Formula & Case & Functional & Result \\
\hline
H-Si(111) surface with each top Si atom singly terminated & etch step (*Si)GeHCl2 + HCl(g) → *SiH + GeHCl3(g) (HCl breaking the last Ge-Si back bond), periodic slab with a lateral area of 1.15 nm² & r2SCAN+rVV10 & zero-point correction to the activation barrier (from the adsorbed state) -0.07 eV; zero-point correction to the transition-state energy (relative to the separated reactants) -0.04 eV; zero-point correction to the adsorption energy before reaction 0.03 eV; zero-point correction to the reaction energy (from the separated reactants to the separated products) 0.05 eV \\
hydroxylated α-cristobalite SiO2(101) with 4.9 single silanols per nm² & etch step (*O)2(*S)SiF + HF(g) + H2O(g) → (*O)(*S)SiF2 + *OH + H2O(g) (HF breaking the Si-O back bond, with H2O as the proton's relay; S in place of one of the site's O neighbours), lateral cell area of 1.63 nm² & r2SCAN+rVV10 & zero-point correction to the activation barrier (from the adsorbed state) 0.02 eV; zero-point correction to the transition-state energy (relative to the separated reactants) 0.20 eV; zero-point correction to the co-adsorption energy of both molecules before reaction 0.18 eV; zero-point correction to the reaction energy (from the separated reactants to the separated products) 0.09 eV \\